Simulation summary

amorphous La2Si2O7, one He atom, at one cell's lowest site, centred 2.96 Å from the nearest atom of the undisturbed glass, closest contact He to La 2.96 Å; r2SCAN on r2SCAN+rVV10 geometries (remark: not checked against measurements; a learned potential made the glass); solution energy (relative to the free gas, negative if bound): 0.01 eV
amorphous 2:3:1 indium-gallium-zinc oxide, O atom (bonded to 3 In and 1 Zn; 3.81 Å from the defect) at an O vacancy holding one H (charge +1; as H on metal; the missing O was bonded to 3 In and 1 Ga; nearest metals In at 2.3 Å, In at 2.4 Å, Ga at 2.4 Å, In at 2.5 Å and Ga at 2.8 Å); r2SCAN (remark: such values missed their lab check; a learned potential made the glass); ¹⁷O C_Q: 2.50 MHz; EFG asymmetry parameter η: 0.65
zinc-blende AlAs, C_As–V_As, charge 0, atom: C with 4 Al at 1.95 to 2.04 Å, part of the defect; PBEsol ΔSCF on r2SCAN geometries (remark: such values missed their lab check; one k-point can split like atoms by about 0.3 eV); C 1s BE shift referenced to the carbon-on-arsenic defect with charge -1: 0.41 eV
Nb in place of one Ir atom 1.8 Å below the Ir(100) surface; rev-vdW-DF2 (remark: the real surface reconstructs, unlike this one); height of the niobium atom over the uppermost atoms of the pristine surface: -1.74 Å; Nb offset from the lattice site: 0.08 Å; minimum Nb–Ir interatomic distance: 2.63 Å; Bader charge on Nb: 1.52 e; maximum relaxation distance of any host atom: 0.04 Å
bimolecular gas-phase abstraction step CF3 + SiH(CH3)3 → CHF3 + SiH(CH2)(CH3)2; transition-state theory with Eckart tunneling on PW6B95-D3(BJ)//ωB97X-D3(BJ); common logarithm of the high-pressure limiting rate coefficient in cm³ molecule⁻¹ s⁻¹ at 100 °C: -17.6; common logarithm of the high-pressure limiting rate coefficient in cm³ molecule⁻¹ s⁻¹ at 200 °C: -16.9; common logarithm of the high-pressure limiting rate coefficient in cm³ molecule⁻¹ s⁻¹ at 300 °C: -16.4; common logarithm of the high-pressure limiting rate coefficient in cm³ molecule⁻¹ s⁻¹ at 400 °C: -16.0
uncovered GaN(10-10), band of the antisymmetric C-H stretch of CH3 bonded to N (the highest in wavenumber of 3 such; 2 modes per cell) at the reacting site after the step Hf(NMe2)4 → Hf(NMe2)3* + NMe2*, computational cell 1.0 nm² in area; rev-vdW-DF2 (remark: the product may have lower forms); mean internuclear distance r of the bonds taking part in the stretch: 1.097 Å
InGaZnO4 (P2/m), Ga_Zn–Li_Zn, Ga and Zn ordered in rows, charge +1, spin 1/2, about C1 symmetry, nucleus: Ga with 5 O at 1.87 to 2.12 Å, 1.92 Å from the atom with the most spin; PBEsol on HSE06 geometries; integrated spin magnetization in the atom's Voronoi volume: -0.007 electrons
amorphous In-Ga oxide (In:Ga = 3:1), O atom (neighbours In at 2.14 Å (which has 4 O), In at 2.15 Å (5 O), In at 2.29 Å (5 O), In at 2.37 Å (6 O)), defect-free, quenched sample 6, 1 eV broadening, energy scale calibrated to ZnO's measured peak; LAK with a full core hole on r2SCAN geometries (remark: such values missed their lab check; a learned potential made the glass); onset energy of the oxygen K-edge NEXAFS spectrum at the 0.25 Mb level: 531.40 eV; center of mass of the O K-edge XAS spectrum between 528 and 548 eV: 538.14 eV; 1st peak energy in O K-XANES (of 3 peaks): 532.7 eV; energy position of oxygen K-edge XANES peak 2 of 3: 537.6 eV; energy of the 3rd of 3 peaks in the O K-edge XAS spectrum: 542.9 eV
gaseous AlH(NMe2), name: (dimethylamido)hydridoaluminium; G0W0@ωB97X-D3(BJ)//ωB97X-D3(BJ) (remark: not checked against measurements); IE of occupied level 13, numbered from the top with degenerate levels merged: 22.9 eV; IE of occupied level 14, numbered from the top with degenerate levels merged: 27.4 eV
fluorinated (110)-oriented rutile SnO2 with a surface fluorine concentration of 9.3 atoms nm⁻², reaction Sn* + 4 F* + 2 Hacnac(g) → Sn vacancy + SnF2(acnac)2(g) + 2 HF(g) (acnac = 4-iminopent-2-en-2-olate) at a top Sn atom (originally bonded to 5 O and 1 F), periodic surface cell, 1.29 nm² in area; RPBE//r2SCAN+rVV10 (remark: r2SCAN+rVV10 missed its lab check on which materials etch; sensitive to the slab's thickness); ΔE_rxn per atom removed (overall reaction): 2.39 eV
Ga vacancy near the Al2O3/As-terminated In0.5Ga0.5As(001) interface, 5.4 Å into the In0.5Ga0.5As from interface 1, the upper As-terminated (001) face of In0.5Ga0.5As against Al2O3, site bonded to 4 As; HSE06 (remark: one site in one model; a metastable level; the defect moves or rebonds away from this site; not converged with the cell's size; this method missed its lab check); Et − Ev (0/-1), In0.5Ga0.5As: 0.36 eV; EC − Et (0/-1, In0.5Ga0.5As): 0.16 eV; defect level (0/-1) above EV of a-Al2O3: 4.43 eV; trap depth below the conduction band of amorphous Al2O3, 0/-1 transition: 1.01 eV
bixbyite In2O3 (Ia-3), Ge on In's site next to Si on In's site, charge +2, C1 symmetry, local vibrational mode: the 5th highest of 5 found about its light atoms, mostly of atoms other than the defect's Si; r2SCAN (remark: its lab check passed, but had no case like this); Δω_harm (²⁸Si→³⁰Si at defect Si): -2.0 1/cm